Within transition-state theory on r²SCAN+rVV10, tricarbonyl(trimethylenemethane)ruthenium adsorbed on a full inhibitor layer of (tert-butyl)(dimethylamino)dimethylsilane (bound by SiMe2(tBu)(NMe2) + H* → SiC6H15* + C2H7N; 2.1 per nm²) on a-SiO₂ slab with 4.1 surface OH per nm² (1.45 nm² cell) (remark: not checked against measurements; one patch of a glass that a learned potential made; the slab has a lower form; with estimated vibrations) is found to have an activation energy of non-dissociative desorption at 250 °C (Arrhenius) of 0.54 eV, a log₁₀ of the Arrhenius prefactor for desorption of the intact molecule, in s⁻¹, at 250 °C of 17.6, a log10 of the molecular desorption rate constant in s⁻¹ at 150 °C of 11.1 and a log10 of the molecular desorption rate constant in s⁻¹ at 250 °C of 12.3.